| formula | case | method | remark | result |
|---|---|---|---|---|
| amorphous SiO₂ surface bearing 4.1 Si-CH₃ groups per square nanometer | etch step (*O)3Si(CH3) + HF(g) + NH3(g) → (*O)2SiF(CH3) + *OH + NH3(g) (HF breaking the Si-O back bond, with NH3 as the proton's relay), four-coordinate Si site, Si-O = 1.61/1.64/1.66 Å and Si-C = 1.84 Å in the initial state, 1.66 Å bond dissociates, 1.45 nm² periodic cell | r2SCAN+rVV10 | not checked against measurements; a better way to the gas may need less; may include the release of crowding strain; one patch of a glass that a learned potential made; one site of one small amorphous model | desorption energy of the gas-phase product 0.77 eV |
| biaxially strained H-covered Si(001)-(2×1), ε = +3.0% | reaction H* + H* → H2(g) (recombinative desorption; both atoms leave one Si atom) with both atoms from the first of two neighbouring top atoms that aren't dimerised (SiH-H and SiH-H), 2.51 nm² slab cell | HSE06-D3(BJ)//r2SCAN+rVV10 | not checked against measurements; includes a rearrangement after desorption | E_des of the gaseous product -0.02 eV |